DFT results

## monoclinic Gd2MoO6 (gadolinium molybdenum oxide) (space group C2/c)
r²SCAN+U with independent particles and r²SCAN+U's gap, where absorption reaches 1 per μm results
remark: 0.48 eV above the gap
absorption onset (α = 1 μm⁻¹): 2.97 eV